Calculated properties

hydroxylated monoclinic HfO$_{2}$(-111) with terminal and bridging OH densities of 2.3 and 2.3 nm⁻² respectively, band of the bend of OH bonded to Hf (one mode per cell) at the reacting site before the step OH* + MeSO3H → O3SMe* + H2O, 1.3 nm² per periodic cell / r2SCAN+rVV10 (remark: not checked against measurements) / infrared band strength per cell for out-of-plane polarisation 26 km/mol
Q³ α-cristobalite SiO$_{2}$(101) surface (4.9 SiOH nm⁻²), band of the O-H stretch of weakly hydrogen-bonded OH bonded to Si (the lower in wavenumber of 2 such; one mode per cell) at the reacting site before the step O-H* + Hf(NEtMe)4 → O-Hf(NEtMe)3* + HNEtMe, 1.6 nm² per periodic cell / PBEsol (remark: not checked against measurements; rough, from few k-points) / integrated IR absorption intensity per cell, summed over both in-plane polarisations 540 km/mol
H/Si(110) (H-capped everywhere but the reacting site), band of the Ge-H stretch of GeH bonded to three Si (one mode per cell) at the reacting site before the step Cl* + H* → HCl(g) (at two top atoms that face each other across a trough (Ge-Cl and Ge-H)), 1.3 nm² per periodic cell / PBEsol (remark: not checked against measurements) / infrared band strength per cell for out-of-plane polarisation 6.5 km/mol
clean Mo(110) surface, band of the in-plane vibration of H bonded to three Mo (mixed with the up-and-down vibration of H bonded to three Mo; the higher in wavenumber of 2 such; one mode per cell) at the reacting site after the step N2H4 → NHNH2* + H* (N2H4 dissociates at a bond to H), 1.1 nm² per periodic cell / r2SCAN+rVV10 (remark: not checked against measurements; the product may have lower forms) / infrared band strength per cell for out-of-plane polarisation 0.4 km/mol
hydroxylated α-Al2O3(1-102), with 4.1 terminal OH and 4.1 bridging OH per nm², band of the bend of OH bonded to three Al (the lower in wavenumber of 2 such; 3 modes per cell) at the reacting site before the step O-H* + SiMe3(NMe2) → O-SiMe3* + HNMe2, 1.2 nm² cell / rev-vdW-DF2 (remark: not checked against measurements) / infrared band strength per cell for out-of-plane polarisation 25 km/mol
NH$_{2}$/H-terminated AlN(10-10) (one NH$_{2}$ on each surface Al, one H on each surface N), band of the Al-N stretch of NH2 bonded to Al and Hf (one mode per cell) at the reacting site before the step N-H* + N-Hf(NH2)3* → (N)2Hf(NH2)2* + NH3 (earlier: HfCl4 binds at N-H and loses Cl as HCl, then NH3 replaces the grafted group's Cl with NH2, releasing HCl (three times)), 0.9 nm² per periodic cell / PBEsol (remark: not checked against measurements; another conformer than in r2SCAN+rVV10; rough, from few k-points) / integrated IR absorption intensity per cell, summed over both in-plane polarisations 19 km/mol
β-Si$_{3}$N$_{4}$(0001) covered with NH$_{2}$ (6.0 nm⁻²) and NH (6.0 nm⁻²), band of the wag of NH2 bonded to Hf and Si (the highest in wavenumber of 3 such; one mode per cell) at the reacting site after the step N-HfCl3* + N2H4 → N-HfCl2(NHNH2)* + HCl (earlier: HfCl4 binds at N-H and loses Cl as HCl), 1.5 nm² per periodic cell / PBEsol (remark: not checked against measurements; the product may have lower forms; rough, from few k-points) / integrated IR absorption intensity per cell, summed over both in-plane polarisations 210 km/mol
a-InGaZnO$_{4}$ with 6.9 surface OH sites per nm², band of the bend of OH bonded to two Zn (mixed with the bend of OH bonded to Ga; the higher in wavenumber of 2 such; one mode per cell) at the reacting site before the step O-SiH3* + H2O → O-SiH2(OH)* + H2 (earlier: SiH3(NiPr2) binds at O-H and loses NiPr2 as HNiPr2), 1.2 nm² per periodic cell / rev-vdW-DF2 (remark: not checked against measurements; one small patch, and a learned potential made the glass) / infrared band strength per cell for out-of-plane polarisation 2.2 km/mol
bare Ru(0001), band of the rock of CH3 bonded to N (mixed with the N-C stretch of CH2 bonded to N and Ru; the higher in wavenumber of 2 such; one mode per cell) at the reacting site after the step NMe2* → MeN=CH2* + H* (earlier: NMe2 is adsorbed alone), 1.0 nm² cell / rev-vdW-DF2 (remark: not checked against measurements; the product may have lower forms) / infrared band strength per cell for out-of-plane polarisation 0.0 km/mol
Si$_{0.5}$Ge$_{0.5}$(100) surface with OH on the dimer Si and H on the dimer Ge, in a zigzag pattern along each row, band of the bend of OH bonded to Si (mixed with the Si-O stretch of OH bonded to Si; motion of the slab's own bonds; one mode per cell) at the reacting site after the step O-H* + Hf(NMe2)4 → O-Hf(NMe2)3* + HNMe2, 1.2 nm² per periodic cell / rev-vdW-DF2 (remark: not checked against measurements; one random arrangement of the alloy; the product may have lower forms) / infrared band strength per cell for out-of-plane polarisation 1.7 km/mol
adsorbate-free β-Ga$_{2}$O$_{3}$(010) surface, band of the umbrella of CH3 bonded to Si (3 modes per cell) at the reacting site after the step SiMe3(NMe2) → SiMe3* + NMe2*, 1.4 nm² per periodic cell / r2SCAN+rVV10 (remark: not checked against measurements; the product may have lower forms) / infrared band strength per cell for out-of-plane polarisation 15 km/mol
bare W(110), band of the antisymmetric Ru-C stretch of CH2 bonded to C and Ru (mixed with the skeletal bend at C bonded to three C and Ru; torsion of CH3 bonded to C; 2 modes per cell) at the reacting site after the step Ru(dmbd)(CO)3 → Ru(dmbd)(CO)2* + CO* (dmbd = 2,3-dimethylbutadiene), 1.1 nm² cell / rev-vdW-DF2 (remark: not checked against measurements; the product may have lower forms) / infrared band strength per cell for out-of-plane polarisation 0.2 km/mol